Computed values

## gas-phase dissociation Ti(GeH3)(NMe2)3 → Ti(NMe2)3 + GeH3
B2GP-PLYP-D3(BJ)//ωB97X-D3(BJ) results
remark: not checked against measurements
BDE(0 K): 2.84 eV

## ZnInGaO₄ (space group R3m, #160), Mn substitutional on Zn, RTA at 300 K, ordered configuration, 1×10²⁰ cm⁻³ defects in the +3 charge state with 2 unpaired electrons each, without scattering by free carriers
PBEsol (partly with r2SCAN force constants) + T-matrix and Boltzmann transport results
remark: the same calculation in r2SCAN missed its lab check on dopants that give free carriers; the defect's scattering is probably a little low; leaves out scattering by the defect's spin or reorientation; the real, disordered material conducts heat much less well
phonon frequency at 50% thermal conductivity accumulation: 1.2 THz
phonon mean free path at 50% cumulative thermal conductivity: 260 nm